Q: What does r2SCAN+rVV10 give for Mn6NiBi2 (P-62m)?
A: The density of states within about 0.2 eV of the Fermi energy is 0.260 states/eV per atom and the maximum site-projected spin moment is 4.094 μ_B.

Task: estimate the LAK result for MnNi5Ga4 (P4/mmm) (P = 5 GPa).
Answer: density of states within about 0.2 eV of the Fermi energy 0.478 states/eV per atom, spin polarization around the Fermi energy -21.97 % and maximum site-projected spin moment 3.844 μ_B

Q: What does TM give for BaIrSnO6 (P312)?
A: The density of states within about 0.2 eV of the Fermi energy is 0.252 states/eV per atom, the spin polarization around the Fermi energy is 75.81 % and the maximum site-projected spin moment is 1.505 μ_B.

Task: estimate the BEEF-vdW result for In2WBr6 (Fm-3m).
Answer: density of states within about 0.2 eV of the Fermi energy 1.266 states/eV per atom

Q: What does r2SCAN meta-GGA give for SrCoAl2 (Cmcm)?
A: The density of states within about 0.2 eV of the Fermi energy is 0.599 states/eV per atom.

Task: estimate the r2SCAN meta-GGA result for ZrHf4Co (P4/mmm) (ε = +2.4% along [001], all other strain components zero).
Answer: density of states within about 0.2 eV of the Fermi energy 1.075 states/eV per atom, strain-induced change in total energy 4.528 meV/atom and σ_uniaxial (tensile > 0) 3.048 GPa

Q: What does rev-vdW-DF2 give for TiRe2S4Se2 (P3m1)?
A: The density of states within about 0.2 eV of the Fermi energy is 0.628 states/eV per atom.

Task: estimate the BEEF-vdW result for Sc4AgNi2Cd (R-3m).
Answer: density of states within about 0.2 eV of the Fermi energy 0.799 states/eV per atom

Task: estimate the OFR2 result for Mn3In2Si (Cmmm).
Answer: density of states within about 0.2 eV of the Fermi energy 0.475 states/eV per atom and spin polarization around the Fermi energy -38.33 %

Task: estimate the rSCAN result for SnCd2STe2 (P-3m1) (fixed SnGe2STe2 cell).
Answer: density of states within about 0.2 eV of the Fermi energy 0.147 states/eV per atom

Q: What does SOGGA11 give for Au2Mg3 (R-3m)?
A: The density of states within about 0.2 eV of the Fermi energy is 0.387 states/eV per atom.

Task: estimate the DFT-LDA result for Ti3Pd2PtIn3 (P-62m) (+3.6% [0001] uniaxial strain).
Answer: density of states within about 0.2 eV of the Fermi energy 0.847 states/eV per atom and maximum site-projected spin moment 0.000 μ_B

Q: What does DFT-LDA give for Sc6Ga2N (Fm-3m)?
A: The density of states within about 0.2 eV of the Fermi energy is 0.838 states/eV per atom.

Q: What does DFT-LDA give for CuO (C2/m)?
A: The density of states within about 0.2 eV of the Fermi energy is 0.494 states/eV per atom and the mean carrier speed at the Fermi energy is 2.653 10⁵ m/s.

Q: What does WC give for ordered Si2Se2.5S0.5 (C2/m)?
A: The density of states within about 0.2 eV of the Fermi energy is 0.252 states/eV per atom.

Task: estimate the r2SCAN meta-GGA result for Ta4IrZn3 (Pmmm).
Answer: density of states within about 0.2 eV of the Fermi energy 0.449 states/eV per atom, arithmetic mean of the Voigt and Reuss shear moduli 76.94 GPa, Hill-averaged Young's modulus 204.0 GPa, ν (Hill average) 0.326, polycrystalline longitudinal sound velocity 4.510 km s⁻¹ and aggregate shear-wave velocity V_S 2.293 km s⁻¹